{"formula": "monoclinic HfO2", "case": "H(i)-O(i) associate, total magnetic moment 1 μB for q = -2 and 0 μB for q = -3, metastable configuration at q = -3", "xc": "DD-r2SCAN", "remark": "one charge is never the lowest (negative U); the pair isn't bound at some charges; one vibration describes it poorly; the host also self-traps holes; such values missed their lab check", "full width at half maximum of the emission band at 0 K for hole capture at charge -3 [eV]": 0.43}